DFT results

compound; space group; case; functional; remark; boron-11 hyperfine tensor eigenvalue closest to zero [MHz]; intermediate-magnitude principal value of A(¹¹B) [MHz]; ¹¹B principal hyperfine component A_zz (largest in magnitude) [MHz]; core-polarization contribution to the ¹¹B isotropic hyperfine coupling constant [MHz]
3C-SiC; F-43m, no. 216; carbon-site boron complexed with silicon-site boron, 3C polytype, charge +1, spin 1/2, about Cs symmetry, nucleus: B with 3 Si at 1.93 to 1.99 Å, part of the defect and with the most spin; DFT-HSE06; "probably depends on the cell's size; in a test radical the isotropic part was over 25% off the all-electron value"; -19.9; -22.0; 44.4; -29.2
cubic BN; F-43m, no. 216; boron-site magnesium complexed with a nitrogen monovacancy, charge -1, spin 1/2, about Cs symmetry, nucleus: B with 3 N at 1.52 to 1.61 Å, 2.75 Å from the atom with the most spin, mean of 2 alike; DFT-HSE06; in a test radical the isotropic part was over 25% off the all-electron value; 41.0; 42.0; 59.0; -5.66